First-principles data

* oxygen vacancy in TiN(001)/m-HfO2(010)/TiN(001) stack with oxygen content raised by 7.5 atoms per nm², 1.6 Å from the electrode's outer plane at interface 1, at a site bonded to 1 Hf + 1 Ti, 9.4×10¹³ per cm²: r2SCAN meta-GGA (remark: one site in one model; only metastable here; only its sign was checked against measurements) shift of the electron barrier (positive if the effective work function rises) -0.21 eV